Calculated properties

At the r2SCAN on r2SCAN+rVV10 geometries level, a surface O atom (bonded to H and Si, and to Mo of the adsorbate; donating an H bond to O; 0.9 Å below the adsorbate-free surface's top heavy atom) beside reacted Mo(NMe2)4 (turned into C8H25MoN4 (with H from the slab, on O)) on a-SiO2 with OH coverage of 4.1 nm⁻² (coverage 0.69 per nm²) (remark: one small patch, and a learned potential made the glass; the surface is metastable, as it has a lower form; other products may be lower) shows a Bader charge of O (ground state) of -1.50 e and a Bader charge of O (with the core hole, counting its charge) of -0.92 e.
At the r2SCAN on r2SCAN+rVV10 geometries level, a surface O atom (bonded to 3 Hf; 3.9 Å below the adsorbate-free surface's top heavy atom) beside intact adsorbed ZrCp(NMe2)3 on a-HfO2 with OH coverage of 6.7 nm⁻² (coverage 0.84 per nm²) (remark: one small patch, and a learned potential made the glass; a bond of the surface opens) shows a Bader charge of O (ground state) of -1.27 e and a Bader charge of O (with the core hole, counting its charge) of -0.78 e.
According to r2SCAN on r2SCAN+rVV10 geometries, a surface O atom (bonded to 2 Al; 2.2 Å below the adsorbate-free surface's top heavy atom) beside reacted MoF6 (split into F5MoO (with O from the slab, with no bond to the surface) and F (on Al)) on a-Al2O3 with OH coverage of 7.2 nm⁻² (coverage 0.90 per nm²) (remark: one small patch, and a learned potential made the glass; the surface is metastable, as it has a lower form; includes a rearrangement of the slab; other products may be lower) has a Bader charge of O (ground state) of -1.62 e and a Bader charge of O (with the core hole, counting its charge) of -0.88 e.
At the r²SCAN level, H_i–Va_Zn in monoclinic InGaZnO4 (P2/m, #10) (Ga and Zn ordered in rows, charge -1) shows a Bader charge of O (one atom 1.4 Å from the defect's centre) of -1.33 e, a Bader charge of O (one atom 2.1 Å from the defect's centre) of -1.29 e, a Bader charge of O (mean over 2 atoms 2.2 Å from the defect's centre) of -1.28 e, a Bader charge of O (one atom 3.0 Å from the defect's centre) of -1.29 e, a Bader charge of In (mean over 3 atoms 3.2 Å from the defect's centre) of 1.94 e and a Bader charge of Zn (mean over 2 atoms 3.3 Å from the defect's centre) of 1.33 e.